* LaMn2AlGaC (space group P4mm, tetragonal): HSE06 hybrid DFT (remark: doubtful) second-order elastic constant C44 76.24 GPa, Poisson's ratio from the Hill-averaged bulk and shear moduli 0.204, polycrystalline longitudinal sound velocity 5.533 km/s, shear sound speed (polycrystalline) 3.374 km/s, elastic Debye temperature θ_D 433.5 K
* Ba-Mg-Pt-Al compound BaMgPt2Al (space group I-4m2, tetragonal): PET-MAD-S 1.6 (machine-learned potential) second-order elastic constant C44 36.23 GPa, Poisson's ratio from the Hill-averaged bulk and shear moduli 0.319, polycrystalline longitudinal sound velocity 3.589 km/s, shear sound speed (polycrystalline) 1.849 km/s, elastic Debye temperature θ_D 220.7 K
* HfTa2Nb3C6 (hafnium tantalum niobium carbide) (space group P4mm, tetragonal): PET-MAD-S 1.6 (machine-learned potential) second-order elastic constant C44 107.5 GPa, Poisson's ratio from the Hill-averaged bulk and shear moduli 0.243, polycrystalline longitudinal sound velocity 6.482 km/s, shear sound speed (polycrystalline) 3.775 km/s, elastic Debye temperature θ_D 554.1 K
* Na2LiWO3F3 (space group R3): DFT (PBEsol) second-order elastic constant C44 24.84 GPa, highest zone-center phonon frequency of the computed cell 921.4 1/cm, Poisson's ratio from the Hill-averaged bulk and shear moduli 0.281, polycrystalline longitudinal sound velocity 4.297 km/s, shear sound speed (polycrystalline) 2.371 km/s, elastic Debye temperature θ_D 339.2 K
* ordered Al0.75Ga0.25 (space group Pm-3m, cubic): r2SCAN meta-GGA second-order elastic constant C44 25.16 GPa, Poisson's ratio from the Hill-averaged bulk and shear moduli 0.391, polycrystalline longitudinal sound velocity 5.280 km/s, shear sound speed (polycrystalline) 2.234 km/s, elastic Debye temperature θ_D 297.8 K
* Cu-Ga-Al compound CuGaAl (space group F-43m, cubic): DFT (PBEsol) second-order elastic constant C44 58.70 GPa, intraband plasma frequency ω_p (isotropic average) 8.303 eV, ρ × λ (directional average) 9.039 10⁻¹⁶ Ω m², Poisson's ratio from the Hill-averaged bulk and shear moduli 0.296, polycrystalline longitudinal sound velocity 5.360 km/s, shear sound speed (polycrystalline) 2.885 km/s
* In6GaPAs6 (space group R3m): PET-OMAD-S (machine-learned potential) second-order elastic constant C44 22.04 GPa, Poisson's ratio from the Hill-averaged bulk and shear moduli 0.300, empirical Vickers hardness estimate 3.845 GPa, polycrystalline longitudinal sound velocity 4.056 km/s, shear sound speed (polycrystalline) 2.166 km/s, elastic Debye temperature θ_D 239.9 K
* Ga4C2SSe (space group I-4, tetragonal): PET-OMAD-S (machine-learned potential) second-order elastic constant C44 87.02 GPa, Poisson's ratio from the Hill-averaged bulk and shear moduli 0.240, polycrystalline longitudinal sound velocity 5.930 km/s, shear sound speed (polycrystalline) 3.467 km/s, elastic Debye temperature θ_D 452.2 K
* Ga2AlBAs4 (space group P-42m, tetragonal): GFN1-xTB (tight binding) second-order elastic constant C44 42.72 GPa, Poisson's ratio from the Hill-averaged bulk and shear moduli 0.291, empirical Vickers hardness estimate 5.302 GPa, polycrystalline longitudinal sound velocity 4.953 km/s, shear sound speed (polycrystalline) 2.688 km/s, elastic Debye temperature θ_D 326.9 K
* Cr-Co compound CrCo8 (space group I4/mmm, tetragonal): PET-OMat-S (machine-learned potential) second-order elastic constant C44 151.3 GPa, Poisson's ratio from the Hill-averaged bulk and shear moduli 0.223, polycrystalline longitudinal sound velocity 5.799 km/s, shear sound speed (polycrystalline) 3.462 km/s, elastic Debye temperature θ_D 514.7 K
* La-Y-In compound LaY2In3 (space group P4/mmm, tetragonal): PET-OMat-S (machine-learned potential) second-order elastic constant C44 43.30 GPa, Poisson's ratio from the Hill-averaged bulk and shear moduli 0.354
* BeOsGe (space group I4mm): MACE-MPA-0 (machine-learned potential) second-order elastic constant C44 137.0 GPa, Poisson's ratio from the Hill-averaged bulk and shear moduli 0.274, polycrystalline longitudinal sound velocity 5.958 km/s, shear sound speed (polycrystalline) 3.327 km/s, elastic Debye temperature θ_D 478.6 K